Relaxed structures from a DFT study of the ligand transfer F* + B(CH3)3 → CH3* + BF(CH3)2, which hands CH3 to a top Zn atom (originally bonded to 5 F) on ZnF2(110)

They can include metastable forms and reference structures, such as a clean host or a free molecule. Learned potentials proposed many of the starting structures, and made any amorphous part.

A slab (BC3F96H9Zn48), relaxed in r2SCAN+rVV10 with the first 40 atoms held:
157
Lattice="13.2354 0 0 6.6177 12.4841 0 0 0 25" pbc="T T F"
F 0.038 0 6
F 6.654 0 6
F 6.655 3.121 6
F 13.273 3.121 6
F 6.655 6.242 6
F 13.272 6.242 6
F 6.656 9.364 6
F 13.272 9.363 6
F 4.474 1.561 6.997
F 11.092 1.561 6.997
F 4.474 4.682 6.997
F 11.091 4.682 6.997
F 4.474 7.803 6.997
F 11.091 7.803 6.997
F 11.091 10.924 6.997
F 17.709 10.924 6.997
Zn 6.56 1.561 7.133
Zn 13.178 1.561 7.133
Zn 6.56 4.682 7.133
Zn 13.178 4.682 7.133
Zn 6.56 7.803 7.133
Zn 13.178 7.803 7.133
Zn 6.56 10.924 7.133
Zn 13.178 10.924 7.133
F 2.024 1.561 7.246
F 8.642 1.561 7.245
F 8.642 4.682 7.246
F 15.259 4.682 7.246
F 8.642 7.803 7.246
F 15.259 7.803 7.245
F 8.642 10.924 7.246
F 15.259 10.924 7.246
Zn 3.267 0 7.311
Zn 9.885 0 7.311
Zn 3.267 3.121 7.311
Zn 9.884 3.121 7.311
Zn 9.884 6.242 7.311
Zn 16.502 6.242 7.311
Zn 9.884 9.363 7.311
Zn 16.502 9.363 7.311
F 6.459 0.002 8.56
F 6.465 3.123 8.56
F 13.08 3.123 8.559
F 6.462 6.242 8.561
F 13.079 6.243 8.561
F 6.461 9.362 8.558
F 13.08 9.364 8.561
F 19.693 12.483 8.557
F 10.027 0.003 9.263
F 3.412 3.141 9.263
F 10.022 3.121 9.266
F 3.405 6.244 9.276
F 10.024 6.241 9.265
F 16.642 9.349 9.267
F 10.023 9.363 9.266
F 10.032 12.477 9.26
F 1.32 1.556 10.422
F 7.944 1.559 10.435
F 7.943 4.685 10.443
F 7.942 7.801 10.438
F 7.942 10.925 10.435
F 14.557 10.927 10.434
Zn 3.311 1.559 10.528
F 14.559 4.688 10.452
F 14.557 7.801 10.453
Zn 16.546 10.924 10.543
Zn 0 0.001 10.556
Zn 6.619 0.001 10.561
Zn 9.93 1.562 10.563
Zn 6.622 3.12 10.557
Zn 13.243 3.122 10.558
Zn 3.313 4.699 10.593
Zn 9.93 4.681 10.557
Zn 6.62 6.243 10.56
Zn 13.234 6.243 10.561
Zn 9.928 7.801 10.558
Zn 16.545 7.792 10.59
Zn 6.618 9.364 10.553
Zn 13.239 9.364 10.561
Zn 9.928 10.919 10.563
F 5.3 1.563 10.679
F 11.915 1.562 10.679
F 5.305 4.683 10.692
F 11.915 4.678 10.675
F 5.302 7.799 10.691
F 11.913 7.807 10.677
F 11.915 10.924 10.683
F 18.534 10.926 10.675
F 3.215 0.002 11.843
F 3.189 3.097 11.821
F 16.449 9.381 11.844
F 9.834 0 11.853
F 9.833 3.125 11.86
F 9.841 6.241 11.856
F 16.458 6.25 11.906
F 9.83 9.357 11.859
F 6.785 9.373 12.548
F 0.158 0.003 12.558
F 6.781 0.003 12.562
F 6.817 3.106 12.556
F 13.382 3.114 12.56
F 13.355 6.243 12.563
F 6.815 6.252 12.571
F 13.386 9.371 12.562
F 4.628 4.637 13.707
Zn 9.979 0.006 13.804
Zn 3.353 3.102 13.763
Zn 9.968 3.127 13.811
Zn 9.983 6.241 13.806
F 4.614 7.836 13.843
Zn 9.968 9.357 13.811
Zn 16.587 9.375 13.793
Zn 9.983 12.477 13.793
F 4.604 1.554 13.865
F 11.216 1.567 13.881
F 11.213 4.68 13.906
Zn 3.392 6.228 13.905
F 11.216 7.804 13.9
F 11.22 10.916 13.877
F 17.838 10.928 13.889
Zn 6.683 1.564 13.987
Zn 13.3 1.566 13.99
Zn 6.675 4.683 13.957
Zn 13.309 4.683 13.984
Zn 6.677 7.816 13.967
Zn 13.307 7.805 13.984
Zn 6.687 10.938 13.975
Zn 13.3 10.926 13.993
F 2.151 1.545 14.117
F 8.767 1.568 14.143
F 15.385 4.645 14.06
F 8.754 4.693 14.14
F 8.761 7.787 14.138
F 15.38 7.827 14.078
F 8.773 10.925 14.118
F 15.384 10.938 14.127
F 6.584 0.007 15.126
F 13.205 0.006 15.124
F 6.559 3.137 15.118
F 13.214 3.126 15.127
F 6.486 6.248 15.124
F 13.25 6.243 15.126
F 6.65 9.375 15.106
F 13.213 9.364 15.127
H 3.997 4.947 15.933
H 16.572 6.661 15.914
C 3.83 5.863 16.503
H 4.839 8.556 16.782
H 3.068 5.604 17.247
B 5.156 6.365 17.215
H 6.14 4.357 17.347
C 5.34 7.892 17.492
H 6.38 8.208 17.577
C 6.069 5.294 17.902
H 7.077 5.658 18.112
H 4.88 8.083 18.473
H 5.621 5.045 18.874

A slab (BC3F96H9Zn48), relaxed in r2SCAN+rVV10 with the first 40 atoms held:
157
Lattice="13.2354 0 0 6.6177 12.4841 0 0 0 25" pbc="T T F"
F 0.038 0 6
F 6.654 0 6
F 6.655 3.121 6
F 13.273 3.121 6
F 6.655 6.242 6
F 13.272 6.242 6
F 6.656 9.364 6
F 13.272 9.363 6
F 4.474 1.561 6.997
F 11.092 1.561 6.997
F 4.474 4.682 6.997
F 11.091 4.682 6.997
F 4.474 7.803 6.997
F 11.091 7.803 6.997
F 11.091 10.924 6.997
F 17.709 10.924 6.997
Zn 6.56 1.561 7.133
Zn 13.178 1.561 7.133
Zn 6.56 4.682 7.133
Zn 13.178 4.682 7.133
Zn 6.56 7.803 7.133
Zn 13.178 7.803 7.133
Zn 6.56 10.924 7.133
Zn 13.178 10.924 7.133
F 2.024 1.561 7.246
F 8.642 1.561 7.245
F 8.642 4.682 7.246
F 15.259 4.682 7.246
F 8.642 7.803 7.246
F 15.259 7.803 7.245
F 8.642 10.924 7.246
F 15.259 10.924 7.246
Zn 3.267 0 7.311
Zn 9.885 0 7.311
Zn 3.267 3.121 7.311
Zn 9.884 3.121 7.311
Zn 9.884 6.242 7.311
Zn 16.502 6.242 7.311
Zn 9.884 9.363 7.311
Zn 16.502 9.363 7.311
F 6.465 0 8.558
F 13.083 0.001 8.559
F 6.466 3.123 8.559
F 13.083 3.122 8.56
F 6.466 6.242 8.562
F 13.083 6.242 8.562
F 6.465 9.361 8.56
F 13.082 9.363 8.561
F 3.403 0.008 9.261
F 3.399 3.121 9.266
F 10.016 3.137 9.266
F 3.399 6.243 9.265
F 10.008 6.241 9.276
F 10.015 9.344 9.263
F 16.634 9.364 9.266
F 16.637 12.479 9.263
F 1.324 1.563 10.449
F 7.939 1.558 10.438
F 7.936 10.924 10.441
F 14.559 10.92 10.45
Zn 9.928 1.559 10.539
F 7.936 4.688 10.472
F 14.558 4.682 10.45
F 7.933 7.799 10.478
F 14.557 7.804 10.451
Zn 9.927 10.925 10.53
Zn 0.002 0.001 10.563
Zn 6.62 -0.001 10.559
Zn 3.31 1.565 10.564
Zn 6.619 3.119 10.556
Zn 13.233 3.121 10.561
Zn 3.307 4.682 10.557
Zn 9.925 4.694 10.593
Zn 6.608 6.242 10.562
Zn 13.232 6.242 10.563
Zn 9.923 7.786 10.592
Zn 16.541 7.804 10.558
Zn 6.614 9.366 10.559
Zn 13.23 9.363 10.561
Zn 16.544 10.921 10.564
F 5.295 1.557 10.672
F 11.916 1.558 10.669
F 5.292 4.677 10.666
F 11.916 4.682 10.68
F 5.291 7.805 10.666
F 11.914 7.8 10.679
F 11.915 10.928 10.665
F 18.529 10.929 10.67
F 9.838 3.099 11.839
F 9.845 9.387 11.827
F 9.83 12.482 11.846
F 9.837 0 11.852
F 3.23 3.128 11.862
F 9.856 6.239 11.907
F 16.467 6.244 11.858
F 16.47 9.358 11.864
F 0.152 0 12.566
F 6.744 3.108 12.556
F 13.387 3.112 12.561
F 6.69 6.237 12.571
F 13.402 6.242 12.563
F 6.717 9.379 12.564
F 13.38 9.368 12.562
F 13.391 12.482 12.561
Zn 3.338 0.008 13.795
Zn 3.369 3.127 13.814
Zn 9.984 3.103 13.786
F 11.219 4.656 13.85
Zn 3.33 6.241 13.808
Zn 9.985 9.385 13.77
Zn 16.598 9.355 13.816
Zn 16.578 12.475 13.804
F 11.215 1.54 13.889
F 4.593 1.556 13.878
F 4.596 4.703 13.939
Zn 9.962 6.248 13.912
F 11.215 7.829 13.856
F 11.217 10.944 13.883
F 17.828 10.92 13.911
Zn 6.675 1.552 13.983
Zn 13.296 1.558 13.995
F 8.746 4.636 14.03
Zn 6.681 4.672 13.976
Zn 13.285 4.677 13.981
F 4.596 7.783 13.953
Zn 6.676 7.801 13.978
Zn 13.281 7.802 13.985
F 8.734 7.853 13.964
Zn 6.675 10.919 13.994
Zn 13.295 10.92 13.992
F 2.146 1.574 14.125
F 8.76 1.555 14.121
F 15.373 4.675 14.114
F 15.371 7.807 14.11
F 8.761 10.928 14.111
F 15.378 10.912 14.115
F 6.549 3.114 15.116
F 13.199 3.12 15.128
F 6.756 6.235 15.14
F 13.187 6.238 15.123
F 6.604 9.354 15.134
F 13.207 9.36 15.13
F 13.219 12.481 15.128
F 19.842 12.48 15.132
H 10.249 5.606 15.905
H 9.874 7.396 16.032
C 9.84 6.422 16.526
H 8.548 3.862 16.844
B 8.452 6.089 17.218
H 7.56 8.133 17.173
H 10.603 6.503 17.311
H 7.004 4.416 17.507
C 8.079 4.598 17.501
C 7.646 7.274 17.844
H 6.646 6.998 18.183
H 8.428 4.377 18.521
H 8.193 7.639 18.724

A slab (BC3F96H9Zn48), relaxed in r2SCAN+rVV10 with the first 40 atoms held:
157
Lattice="13.2354 0 0 6.6177 12.4841 0 0 0 25" pbc="T T F"
F 0.038 0 6
F 6.654 0 6
F 6.655 3.121 6
F 13.273 3.121 6
F 6.655 6.242 6
F 13.272 6.242 6
F 6.656 9.364 6
F 13.272 9.363 6
F 4.474 1.561 6.997
F 11.092 1.561 6.997
F 4.474 4.682 6.997
F 11.091 4.682 6.997
F 4.474 7.803 6.997
F 11.091 7.803 6.997
F 11.091 10.924 6.997
F 17.709 10.924 6.997
Zn 6.56 1.561 7.133
Zn 13.178 1.561 7.133
Zn 6.56 4.682 7.133
Zn 13.178 4.682 7.133
Zn 6.56 7.803 7.133
Zn 13.178 7.803 7.133
Zn 6.56 10.924 7.133
Zn 13.178 10.924 7.133
F 2.024 1.561 7.246
F 8.642 1.561 7.245
F 8.642 4.682 7.246
F 15.259 4.682 7.246
F 8.642 7.803 7.246
F 15.259 7.803 7.245
F 8.642 10.924 7.246
F 15.259 10.924 7.246
Zn 3.267 0 7.311
Zn 9.885 0 7.311
Zn 3.267 3.121 7.311
Zn 9.884 3.121 7.311
Zn 9.884 6.242 7.311
Zn 16.502 6.242 7.311
Zn 9.884 9.363 7.311
Zn 16.502 9.363 7.311
F 6.46 0 8.558
F 13.079 -0.001 8.557
F 6.462 3.123 8.557
F 13.079 3.123 8.558
F 6.464 6.243 8.559
F 13.079 6.243 8.557
F 6.464 9.362 8.559
F 13.08 9.363 8.558
F 3.41 3.124 9.262
F 10.023 3.135 9.262
F 3.406 6.241 9.264
F 10.016 6.258 9.277
F 10.016 9.348 9.277
F 16.641 9.365 9.264
F 10.023 12.471 9.263
F 16.645 12.482 9.262
F 1.323 1.564 10.43
F 7.94 1.558 10.43
F 7.936 4.682 10.449
F 14.562 4.68 10.433
F 14.562 7.803 10.435
F 7.936 10.924 10.45
F 14.562 10.927 10.433
Zn 3.311 1.561 10.541
Zn 9.928 1.561 10.541
F 7.94 7.803 10.468
Zn 0.001 0.002 10.555
Zn 6.618 0 10.559
Zn 6.619 3.119 10.556
Zn 13.235 3.122 10.558
Zn 3.311 4.682 10.559
Zn 9.926 4.697 10.571
Zn 6.618 6.243 10.555
Zn 13.237 6.241 10.553
Zn 9.93 7.803 10.62
Zn 16.545 7.803 10.553
Zn 6.618 9.363 10.556
Zn 13.237 9.365 10.554
Zn 9.927 10.909 10.571
Zn 16.546 10.923 10.559
F 5.298 1.56 10.67
F 11.915 1.562 10.67
F 5.296 4.68 10.675
F 11.918 4.683 10.681
F 5.294 7.803 10.666
F 11.923 7.803 10.689
F 11.919 10.923 10.681
F 18.531 10.927 10.675
F 3.218 0.015 11.833
F 9.835 3.106 11.833
F 9.835 0 11.851
F 3.218 3.122 11.852
F 9.837 6.226 11.892
F 16.461 6.246 11.857
F 9.836 9.38 11.893
F 16.461 9.36 11.857
F 13.432 6.227 12.55
F 0.139 0.014 12.556
F 6.783 0.007 12.561
F 6.754 3.108 12.557
F 13.403 3.115 12.561
F 6.722 6.243 12.558
F 6.724 9.364 12.558
F 13.434 9.38 12.55
F 11.244 7.803 13.734
Zn 3.361 0.021 13.779
Zn 3.356 3.131 13.802
Zn 9.979 3.1 13.778
Zn 3.353 6.247 13.807
Zn 16.588 9.36 13.806
Zn 16.591 12.475 13.801
F 11.222 1.545 13.883
F 4.604 1.577 13.887
F 11.23 4.641 13.856
F 4.599 4.69 13.898
Zn 9.995 6.231 13.881
F 4.598 7.804 13.935
Zn 13.295 7.803 13.936
Zn 9.995 9.375 13.882
F 17.834 10.916 13.897
F 11.229 10.964 13.857
Zn 6.684 1.563 13.994
Zn 13.301 1.56 13.994
F 8.751 4.64 14.033
Zn 6.681 4.678 13.965
Zn 13.298 4.676 13.978
Zn 6.683 7.803 13.972
Zn 6.681 10.93 13.964
Zn 13.297 10.931 13.98
F 8.751 10.966 14.037
F 8.768 1.548 14.122
F 2.15 1.574 14.121
F 15.382 4.689 14.134
F 8.754 7.802 14.06
F 15.375 7.803 14.121
F 15.382 10.917 14.133
F 6.603 0 15.131
F 6.601 3.129 15.127
F 13.219 3.123 15.131
F 6.646 6.237 15.123
F 13.175 6.253 15.105
F 6.647 9.371 15.121
F 13.17 9.353 15.105
F 19.834 12.478 15.127
H 10.922 6.464 15.857
H 10.905 9.134 15.857
H 9.27 5.69 16.105
H 9.245 9.891 16.105
C 10.008 6.417 16.469
C 9.991 9.173 16.471
B 9.32 7.791 16.824
H 10.365 5.951 17.398
H 10.346 9.644 17.398
H 7.378 8.652 17.504
H 7.419 6.876 17.557
C 8.013 7.782 17.674
H 8.322 7.825 18.729

A slab (CF95H3Zn48), relaxed in r2SCAN+rVV10 with the first 40 atoms held:
147
Lattice="13.2354 0 0 6.6177 12.4841 0 0 0 25" pbc="T T F"
F 0.038 0 6
F 6.654 0 6
F 6.655 3.121 6
F 13.273 3.121 6
F 6.655 6.242 6
F 13.272 6.242 6
F 6.656 9.364 6
F 13.272 9.363 6
F 4.474 1.561 6.997
F 11.092 1.561 6.997
F 4.474 4.682 6.997
F 11.091 4.682 6.997
F 4.474 7.803 6.997
F 11.091 7.803 6.997
F 11.091 10.924 6.997
F 17.709 10.924 6.997
Zn 6.56 1.561 7.133
Zn 13.178 1.561 7.133
Zn 6.56 4.682 7.133
Zn 13.178 4.682 7.133
Zn 6.56 7.803 7.133
Zn 13.178 7.803 7.133
Zn 6.56 10.924 7.133
Zn 13.178 10.924 7.133
F 2.024 1.561 7.246
F 8.642 1.561 7.245
F 8.642 4.682 7.246
F 15.259 4.682 7.246
F 8.642 7.803 7.246
F 15.259 7.803 7.245
F 8.642 10.924 7.246
F 15.259 10.924 7.246
Zn 3.267 0 7.311
Zn 9.885 0 7.311
Zn 3.267 3.121 7.311
Zn 9.884 3.121 7.311
Zn 9.884 6.242 7.311
Zn 16.502 6.242 7.311
Zn 9.884 9.363 7.311
Zn 16.502 9.363 7.311
F 13.063 0.004 8.549
F 13.086 3.142 8.545
F 13.087 9.343 8.545
F 13.063 12.481 8.549
F 6.458 3.127 8.556
F 6.455 6.242 8.56
F 13.093 6.243 8.564
F 6.457 9.358 8.556
F 3.421 0.006 9.254
F 3.365 3.132 9.27
F 10.046 3.18 9.268
F 3.354 6.242 9.27
F 10.044 6.243 9.312
F 10.046 9.305 9.268
F 16.6 9.353 9.27
F 16.656 12.479 9.254
F 1.329 1.533 10.371
F 7.926 1.558 10.395
F 7.926 10.927 10.394
F 14.565 10.952 10.371
Zn 9.919 1.567 10.501
Zn 13.239 3.086 10.504
F 7.941 4.697 10.473
F 14.535 4.707 10.538
F 7.942 7.787 10.473
F 14.535 7.778 10.538
Zn 13.239 9.399 10.504
Zn 9.919 10.917 10.501
Zn 6.611 0.014 10.558
F 11.915 1.548 10.649
Zn 3.308 1.561 10.565
Zn 6.627 3.13 10.555
Zn 3.307 4.681 10.564
F 5.283 4.678 10.649
Zn 6.612 6.242 10.564
Zn 13.211 6.242 10.553
F 5.284 7.807 10.65
Zn 16.542 7.803 10.564
Zn 6.628 9.354 10.555
F 11.915 10.937 10.65
Zn 16.543 10.924 10.565
Zn 6.611 12.471 10.558
F 5.288 1.57 10.663
Zn 9.93 4.723 10.688
F 11.954 4.681 10.743
Zn 9.931 7.762 10.689
F 11.954 7.805 10.743
F 18.523 10.914 10.664
F 9.82 0.004 11.836
F 9.79 3.057 11.808
F 9.788 9.428 11.808
F 9.82 12.48 11.835
F 3.202 3.127 11.868
F 16.462 6.242 11.862
F 16.438 9.358 11.867
F 9.895 6.242 12.019
F 13.519 2.927 12.475
F 6.72 3.112 12.549
F 6.719 9.373 12.549
F 13.521 9.559 12.475
F 6.778 0.026 12.564
F 6.657 6.242 12.56
F 6.777 12.458 12.565
F 13.389 6.242 12.774
F 11.355 4.459 13.563
F 11.354 8.027 13.559
Zn 13.3 4.478 13.699
Zn 13.299 8.007 13.698
Zn 3.355 0.012 13.788
Zn 3.345 3.124 13.822
Zn 9.972 3.089 13.768
Zn 3.372 6.243 13.807
Zn 9.972 9.397 13.768
Zn 16.578 9.362 13.822
Zn 16.591 12.474 13.789
F 11.237 1.524 13.888
F 4.593 1.563 13.857
F 17.828 10.921 13.857
F 11.237 10.961 13.889
Zn 13.3 1.487 14.027
Zn 6.679 1.59 13.985
F 8.746 4.576 13.975
F 4.554 4.672 13.954
Zn 6.721 4.686 13.987
F 4.554 7.814 13.954
Zn 6.72 7.8 13.987
F 8.747 7.91 13.974
Zn 6.679 10.895 13.985
Zn 13.3 10.998 14.026
F 8.763 1.527 14.112
F 15.303 4.721 14.096
F 15.302 7.764 14.096
F 8.762 10.959 14.113
F 2.15 1.572 14.164
Zn 10.093 6.244 14.176
F 15.385 10.915 14.165
F 6.551 3.133 15.128
F 13.261 3.142 15.07
F 6.613 6.243 15.12
F 13.26 9.342 15.07
F 6.55 9.353 15.128
F 6.594 0.049 15.159
F 19.827 12.436 15.16
C 10.701 6.247 16.036
H 11.292 5.362 16.285
H 11.294 7.133 16.278
H 9.821 6.251 16.683

A slab (BC3F96H9Zn48), relaxed in r2SCAN+rVV10 with the first 40 atoms held:
157
Lattice="13.2354 0 0 6.6177 12.4841 0 0 0 25" pbc="T T F"
F 0.038 0 6
F 6.654 0 6
F 6.655 3.121 6
F 13.273 3.121 6
F 6.655 6.242 6
F 13.272 6.242 6
F 6.656 9.364 6
F 13.272 9.363 6
F 4.474 1.561 6.997
F 11.092 1.561 6.997
F 4.474 4.682 6.997
F 11.091 4.682 6.997
F 4.474 7.803 6.997
F 11.091 7.803 6.997
F 11.091 10.924 6.997
F 17.709 10.924 6.997
Zn 6.56 1.561 7.133
Zn 13.178 1.561 7.133
Zn 6.56 4.682 7.133
Zn 13.178 4.682 7.133
Zn 6.56 7.803 7.133
Zn 13.178 7.803 7.133
Zn 6.56 10.924 7.133
Zn 13.178 10.924 7.133
F 2.024 1.561 7.246
F 8.642 1.561 7.245
F 8.642 4.682 7.246
F 15.259 4.682 7.246
F 8.642 7.803 7.246
F 15.259 7.803 7.245
F 8.642 10.924 7.246
F 15.259 10.924 7.246
Zn 3.267 0 7.311
Zn 9.885 0 7.311
Zn 3.267 3.121 7.311
Zn 9.884 3.121 7.311
Zn 9.884 6.242 7.311
Zn 16.502 6.242 7.311
Zn 9.884 9.363 7.311
Zn 16.502 9.363 7.311
F 6.441 -0.001 8.543
F 13.058 0.002 8.542
F 13.083 3.145 8.544
F 13.083 9.34 8.544
F 6.46 3.135 8.552
F 6.461 6.242 8.565
F 13.086 6.243 8.566
F 6.459 9.349 8.552
F 10.041 0.002 9.25
F 10.042 12.482 9.249
F 3.381 3.158 9.269
F 10.034 3.186 9.271
F 3.365 6.242 9.286
F 10.037 6.242 9.314
F 10.034 9.298 9.271
F 16.615 9.328 9.27
F 1.324 1.531 10.351
F 7.932 1.55 10.377
F 7.931 10.935 10.377
F 14.56 10.953 10.353
Zn 3.305 1.559 10.536
Zn 9.92 1.571 10.508
Zn 6.629 3.121 10.532
Zn 13.245 3.091 10.503
F 7.938 4.71 10.5
F 14.535 4.712 10.545
F 7.938 7.776 10.5
F 14.535 7.774 10.544
Zn 6.628 9.363 10.532
Zn 13.244 9.394 10.503
Zn 9.92 10.913 10.508
Zn 16.541 10.926 10.538
Zn 6.608 0.009 10.551
F 5.289 1.566 10.644
F 11.913 1.554 10.638
Zn 3.312 4.697 10.611
Zn 6.613 6.242 10.573
Zn 13.214 6.243 10.556
Zn 16.547 7.789 10.609
F 11.913 10.93 10.639
F 18.524 10.92 10.644
Zn 19.844 12.476 10.551
F 5.301 4.689 10.686
Zn 9.934 4.724 10.687
F 11.953 4.683 10.75
F 5.301 7.795 10.686
Zn 9.934 7.76 10.688
F 11.952 7.802 10.749
F 9.827 0.004 11.828
F 3.168 3.092 11.835
F 9.792 3.067 11.817
F 9.791 9.418 11.817
F 16.408 9.391 11.839
F 9.826 12.481 11.826
F 16.467 6.244 11.921
F 9.904 6.242 12.027
F 13.495 2.93 12.475
F 6.767 3.055 12.51
F 6.758 9.429 12.509
F 13.499 9.554 12.476
F 6.77 0.01 12.557
F 6.708 6.244 12.646
F 6.768 12.476 12.557
F 13.363 6.243 12.788
F 11.338 4.473 13.618
F 11.339 8.014 13.616
Zn 13.31 4.482 13.704
F 4.622 4.578 13.713
F 4.618 7.906 13.74
Zn 13.31 8.003 13.707
Zn 3.376 0.003 13.779
Zn 9.994 0 13.781
Zn 3.322 3.108 13.793
Zn 9.941 3.108 13.779
Zn 9.941 9.378 13.779
Zn 16.554 9.378 13.797
F 11.234 1.549 13.889
F 4.599 1.561 13.857
Zn 6.676 4.629 13.9
Zn 3.437 6.241 13.917
Zn 6.678 7.861 13.901
F 11.234 10.937 13.888
F 17.834 10.923 13.865
Zn 13.297 1.505 14.034
Zn 6.683 1.555 13.965
F 8.69 4.601 13.972
F 15.32 4.68 14.042
F 8.694 7.883 13.965
Zn 6.684 10.934 13.966
Zn 13.296 10.982 14.033
F 2.147 1.544 14.15
F 8.766 1.526 14.111
F 15.32 7.801 14.051
F 8.767 10.962 14.106
Zn 10.096 6.243 14.172
F 15.381 10.942 14.15
F 6.617 3.12 15.088
F 13.272 3.153 15.078
F 13.272 9.334 15.079
F 6.643 9.371 15.087
F 6.573 0.037 15.161
F 6.244 6.249 15.219
F 19.81 12.452 15.162
F 3.919 6.182 15.823
C 10.532 6.247 16.08
H 11.117 5.373 16.372
H 11.089 7.14 16.373
B 5.242 6.257 16.52
H 5.083 8.499 16.589
H 5.286 4.02 16.729
H 9.602 6.232 16.653
C 5.385 7.659 17.217
C 5.503 4.921 17.305
H 6.409 7.857 17.541
H 6.54 4.844 17.642
H 4.757 7.673 18.113
H 4.876 4.903 18.201

A slab (BC3F96H9Zn48), relaxed in r2SCAN+rVV10 with the first 40 atoms held:
157
Lattice="13.2354 0 0 6.6177 12.4841 0 0 0 25" pbc="T T F"
F 0.038 0 6
F 6.654 0 6
F 6.655 3.121 6
F 13.273 3.121 6
F 6.655 6.242 6
F 13.272 6.242 6
F 6.656 9.364 6
F 13.272 9.363 6
F 4.474 1.561 6.997
F 11.092 1.561 6.997
F 4.474 4.682 6.997
F 11.091 4.682 6.997
F 4.474 7.803 6.997
F 11.091 7.803 6.997
F 11.091 10.924 6.997
F 17.709 10.924 6.997
Zn 6.56 1.561 7.133
Zn 13.178 1.561 7.133
Zn 6.56 4.682 7.133
Zn 13.178 4.682 7.133
Zn 6.56 7.803 7.133
Zn 13.178 7.803 7.133
Zn 6.56 10.924 7.133
Zn 13.178 10.924 7.133
F 2.024 1.561 7.246
F 8.642 1.561 7.245
F 8.642 4.682 7.246
F 15.259 4.682 7.246
F 8.642 7.803 7.246
F 15.259 7.803 7.245
F 8.642 10.924 7.246
F 15.259 10.924 7.246
Zn 3.267 0 7.311
Zn 9.885 0 7.311
Zn 3.267 3.121 7.311
Zn 9.884 3.121 7.311
Zn 9.884 6.242 7.311
Zn 16.502 6.242 7.311
Zn 9.884 9.363 7.311
Zn 16.502 9.363 7.311
F 13.101 3.138 8.545
F 13.097 9.344 8.549
F 13.056 12.476 8.547
F 19.673 12.482 8.548
F 6.468 3.127 8.551
F 13.096 6.245 8.56
F 6.453 6.252 8.554
F 6.467 9.359 8.563
F 3.35 3.142 9.267
F 10.038 3.166 9.262
F 3.359 6.246 9.274
F 10.021 6.265 9.307
F 10.008 9.314 9.283
F 16.596 9.351 9.272
F 10.013 12.467 9.256
F 16.661 12.472 9.258
F 1.32 1.532 10.373
F 7.919 1.533 10.394
F 14.56 10.955 10.385
Zn 13.203 -0.001 10.542
Zn 3.305 1.569 10.537
Zn 9.909 1.555 10.509
Zn 13.25 3.096 10.511
F 7.936 4.699 10.454
F 14.541 4.725 10.548
Zn 6.602 6.232 10.542
Zn 13.199 6.247 10.55
F 7.92 7.795 10.536
F 14.538 7.775 10.549
Zn 13.236 9.396 10.514
F 7.898 10.925 10.467
Zn 9.903 10.911 10.548
Zn 6.586 0.007 10.559
F 5.288 1.582 10.638
F 11.902 1.573 10.639
Zn 6.638 3.124 10.552
Zn 3.307 4.689 10.575
F 5.281 4.664 10.624
Zn 9.934 4.71 10.647
Zn 16.538 7.802 10.567
Zn 6.617 9.353 10.569
Zn 16.533 10.918 10.564
F 11.956 4.672 10.698
F 5.284 7.814 10.655
Zn 9.925 7.785 10.725
F 11.95 7.813 10.722
F 11.906 10.924 10.65
F 18.517 10.897 10.674
F 3.246 0.037 11.815
F 9.706 3.052 11.787
F 3.202 3.129 11.862
F 16.506 6.254 11.884
F 9.756 9.433 11.858
F 16.454 9.356 11.876
F 16.474 12.469 11.854
F 9.946 6.208 11.969
F 0.045 0.021 12.541
F 13.548 2.958 12.486
F 6.594 6.187 12.536
F 13.539 9.546 12.487
F 6.724 0.023 12.567
F 6.731 3.109 12.55
F 6.617 9.347 12.643
F 13.346 6.25 12.764
F 11.334 4.351 13.448
F 11.324 8.11 13.495
Zn 9.901 3.077 13.744
Zn 13.256 4.51 13.728
Zn 13.248 7.993 13.715
Zn 3.383 0.038 13.772
Zn 3.276 3.139 13.819
Zn 3.411 6.254 13.831
F 8.723 7.713 13.775
Zn 16.504 9.35 13.828
F 8.677 11.061 13.84
Zn 16.623 12.454 13.808
F 11.209 1.524 13.906
F 4.579 1.614 13.887
Zn 6.735 7.74 13.917
Zn 9.875 9.385 13.885
Zn 6.672 10.942 13.929
F 11.202 10.979 13.926
Zn 13.272 1.525 14.014
Zn 6.661 1.577 13.994
F 8.754 4.629 14.019
F 4.537 4.654 13.976
Zn 6.711 4.661 13.98
F 4.577 7.867 14.043
F 17.843 10.847 13.983
Zn 13.253 10.986 14.03
F 8.743 1.502 14.093
F 15.284 4.751 14.095
Zn 10.168 6.247 14.091
F 15.302 7.738 14.088
F 15.376 10.939 14.147
F 2.123 1.564 14.164
F 6.607 3.125 15.138
F 13.252 3.16 15.083
F 6.499 6.239 15.088
F 13.299 9.333 15.075
F 19.745 12.448 15.127
F 6.579 0.039 15.167
F 7.05 9.348 15.226
H 12.344 6.182 15.494
C 11.261 6.189 15.718
F 9.414 9.385 15.826
H 11.078 5.292 16.313
H 11.096 7.065 16.35
B 8.13 9.344 16.545
H 8.176 7.1 16.598
H 8.1 11.582 16.681
C 7.927 7.949 17.238
C 7.874 10.704 17.288
H 6.903 7.807 17.588
H 6.841 10.802 17.629
H 8.576 7.896 18.117
H 8.509 10.745 18.178
